First-principles data

* wurtzite ZnO with 50% Mg on the cation sublattice, (0001) film, +3% epitaxial strain, one Zn24Mg24O48 SQS supercell: r2SCAN (remark: not checked against measurements) longitudinal sound speed along c at open circuit 6.20 km/s
* gaseous Pd(allyl)H, name: (allyl)hydridopalladium: ωB97M-V without VV10//ωB97X-D3(BJ) dipole moment 2.51 D
* Mo(HBr)(NH)Br3(ads) on β-Mo2N(001) (Mo/N-term.): optB88-vdW//rev-vdW-DF2 (remark: the same calculation in rev-vdW-DF2 missed its lab check) formation energy (against Mo(s), HBr(g), NH3(g) and H2(g)) -6.50 eV
* wurtzite AlN with Mg on 16.7% of the cation sites and Zr on 16.7% of the cation sites, (0001) film at +2% biaxial strain, one quasi-random Al32Mg8Zr8N48 cell: LDA (remark: not checked against measurements) static permittivity perpendicular to c (at fixed strain) 10.09, static permittivity along c (at fixed strain) 15.39
* amorphous InGaZnO4 of low density (4.75 g/cm³), In atom (bonded to 5 O at 2.06 to 2.23 Å), defect-free, quenched sample 1: LAK on r2SCAN geometries (remark: such values missed their lab check, which had only other elements; a learned potential made the glass) quadrupole coupling C_Q of ¹¹⁵In 420 MHz
* diamond-cubic Ge (Fd-3m) with 3.12% of its atoms replaced by In (1.4×10²¹ cm⁻³), periodic dopants in charge state q = 0, undoped lattice parameters from r2SCAN, w/o SOC, CB edge taken as E_c(L): HSE06 on r2SCAN geometries (remark: not checked against measurements) Fermi level below the valence band edge (undoped host with as many holes in jellium) 0.492 eV
* amorphous In-Ga-Zn oxide (In:Ga:Zn = 2:1:1), In atom (bonded to 5 O; 3.96 Å from the defect) at an O vacancy holding one H (charge +1; as H on metal; the missing O was bonded to 1 In, 1 Ga and 1 Zn; nearest metals Ga at 1.8 Å, In at 2.3 Å, Zn at 2.6 Å, Ga at 3.3 Å and Zn at 3.5 Å): HSE06 on r2SCAN geometries (remark: such values missed their lab check, which had only other elements; a learned potential made the glass) quadrupole coupling C_Q of ¹¹⁵In -368 MHz
* Si2H6 adsorbed on Si-terminated tetragonal MoSi2(112) precovered with 19.4 Mo per nm², 1.24 nm² cell: rev-vdW-DF2 (remark: this method missed its lab check on clean surfaces; the surface itself rearranges; the layer rearranges into a lower form than its reference; an adsorbed state may be short-lived; it may split as it lands) adsorption energy (negative if bound) -3.32 eV
* amorphous InGaZnO_x (In/Ga/Zn molar ratio 3/1/2), O atom (bonded to 1 In, 1 Ga and 1 Zn; to 2 In and 1 Ga without the defect; 3.16 Å from the defect) at interstitial H (charge -1; as H on metal; nearest metals Ga at 1.6 Å, Zn at 2.1 Å, In at 3.1 Å, Zn at 3.2 Å and In at 3.3 Å): r2SCAN (remark: not checked against measurements; a learned potential made the glass; usually not the lowest form at this charge; includes a lasting rearrangement of the glass; without the cell's charged background, about 0.2 eV higher per unit of positive charge; with the core hole its sign may differ) initial-state O 1s binding-energy shift (relative to its element's mean in the defect-free film) -0.13 eV, initial-state O 1s binding-energy shift (relative to the same atom without the defect) -0.15 eV
* LuGa3 intermetallic [Pm-3m]: RPBE (remark: not checked against measurements) ballistic conductance per area (across the (001) plane) 0.790 ×10¹⁵ S/m², ballistic conductance per area (across the (110) plane) 0.790 ×10¹⁵ S/m², ballistic conductance per area (across the (111) plane) 0.779 ×10¹⁵ S/m², ballistic conductance per area (mean over all planes) 0.792 ×10¹⁵ S/m²
* one Ni atom on free-standing monolayer 1H-MoS2 with O substituting both S atoms of one column: r2SCAN+rVV10 (remark: this method missed its lab check; a site away from the opening is lower) binding energy (at its deepest site, against the free atom, positive if bound) 2.78 eV, energy relative to bulk Ni (at its deepest site) 2.06 eV, energy relative to an adatom on the pristine sheet (at its deepest site) 0.49 eV
* w-InN, point defect Mg_In, charge state -1, free-carrier scattering neglected, defect concentration 1 × 10²⁰ cm⁻³, directionally averaged: HSE06 (partly with r2SCAN force constants) + T-matrix and Boltzmann transport (remark: the same calculation in r2SCAN missed its lab check on dopants that give free carriers; the defect's scattering is probably a little low) lattice thermal conductivity at 200 K 110 W/(m K), lattice thermal conductivity at 400 K 56.2 W/(m K), lattice thermal conductivity at 600 K 38.1 W/(m K)
* LuHCl [R-3m], r²SCAN geometry: HSE06 + Boltzmann transport with a constant mean free path (remark: the same calculation in r2SCAN missed its lab check; without dispersion, so weakly bound layers or chains may lie too far apart; a component's sign depends on the scattering that is assumed; so anisotropic that a polycrystal's value can lie far from the mean) ordinary weak-field Hall coefficient at 295 K (negative if electron-like) (field along a) -100 ×10⁻¹⁰ m³/C, ordinary weak-field Hall coefficient at 295 K (negative if electron-like) (field along c) -29.5 ×10⁻¹⁰ m³/C, ordinary weak-field Hall coefficient at 295 K (negative if electron-like) (averaged over directions) -76.6 ×10⁻¹⁰ m³/C
* gas-phase ion-pair formation e⁻ + GaH3(thf) → GaH3⁻ + THF⁺ + e⁻, thf: tetrahydrofuran: r2SCAN-D4//ωB97X-D3(BJ) (remark: not checked against measurements) thermochemical threshold energy at 0 K 9.21 eV
* Ni at the coincidence interface of Rh(111) with O-terminated α-quartz SiO2(0001), one solute atom per 0.81 nm², matched at 13:4 surface cells, rotated by 13.9°, SiO2 strained by -1.5% and -1.5%: r2SCAN (remark: not checked against measurements; an idealized interface, with no sites tried inside the SiO2; the host has moments that may be an artifact; the fracture surfaces are metastable; the bare oxygen-rich face may have a lower form) free-surface segregation energy from a substitutional site in bulk Rh (negative if bound) (solute on the Rh fracture surface) -0.69 eV
* Li2CdPb [F-43m], r2SCAN structure: LAK (remark: the lattice has imaginary phonons at 295 K in one or more functionals) mean Fermi velocity 7.76 ×10⁵ m/s
* VO2Cl(H2O)3(aq) = VO2Cl(OH)⁻ + 2 H2O + H⁺: ωB97M-V/SMD//B3LYP-D4 with 12 explicit outer waters (remark: this method missed its lab check; the method's mean absolute error on like measurements is 1.6 log units) pKa at 25 °C -0.9, standard Gibbs energy of reaction at 25 °C -5.2 kJ/mol
* the gas-phase protolysis BBr3 + HI → BBr2I + HBr: transition-state theory with Eckart tunneling on CCSD(T)//ωB97X-D3(BJ) (remark: the same calculation in ωB97M-V missed its lab check on rates; its basis overbinds saddles with such heavy atoms, so the barrier is probably too low) log10 of the rate constant in cm³ molecule⁻¹ s⁻¹ (100 °C, high-pressure limit) -25.7, log10 of the rate constant in cm³ molecule⁻¹ s⁻¹ (200 °C, high-pressure limit) -23.0, log10 of the rate constant in cm³ molecule⁻¹ s⁻¹ (300 °C, high-pressure limit) -21.2, log10 of the rate constant in cm³ molecule⁻¹ s⁻¹ (400 °C, high-pressure limit) -19.9
* the reaction HCOOH* → HCOO* + H* on Ru(10-11): r2SCAN+rVV10//rev-vdW-DF2 (remark: the same calculation in rev-vdW-DF2 missed its lab check) activation barrier from the adsorbed reactant 0.55 eV, energy of the transition state relative to the gas-phase reactant -0.81 eV
* O vacancy with added H near the interface of Al2O3 on GaN(0001), Ga-face (0001) GaN/a-Al2O3 interface 1, 0.8 Å into the Al2O3: HSE06 (remark: one site in one model; not checked against measurements) binding energy (positive if bound) relative to interstitial H 5.1 Å into the amorphous Al2O3 (Fermi level at the CBM of GaN) 0.19 eV
* niobium nickel boride NbNiB2 [Pnma], r2SCAN cell and atomic positions, with c > a > b: PBEsol product ρλ of resistivity and mean free path (constant mean free path, along a) 15.4 ×10⁻¹⁶ Ω m², product ρλ of resistivity and mean free path (constant mean free path, along b) 19.9 ×10⁻¹⁶ Ω m², product ρλ of resistivity and mean free path (constant mean free path, along c) 45.1 ×10⁻¹⁶ Ω m², product ρλ of resistivity and mean free path (constant mean free path, from the conductivity's mean over directions) 21.8 ×10⁻¹⁶ Ω m²
* RuAl intermetallic [Pm-3m], S randomly substituted for Al, 11.8 defects per 100 lattice sites, i.e. 24% of the Al sublattice: r2SCAN on PBEsol geometries rough share of the projected density of states at the Fermi level (on Ru) 94 %, rough share of the projected density of states at the Fermi level (on Al) 1 %, rough share of the projected density of states at the Fermi level (on S) 4 %
* isolated Ru adatom on Cu(100) under 3% biaxial compressive strain: r2SCAN+rVV10 distance to the nearest Cu atom (at the easiest hop's saddle) 2.36 Å, height above the clean surface's outermost atom (at the easiest hop's saddle) 1.86 Å, Bader charge (at the easiest hop's saddle) 0.08 e, magnitude of its Hirshfeld spin moment (at the easiest hop's saddle) 2.63 μB
* gas-phase dissociation RhMe(CO)3 → Rh(CO)3 + CH3: B2GP-PLYP-D3(BJ)//ωB97X-D3(BJ) (remark: not checked against measurements) bond dissociation energy at 0 K 2.40 eV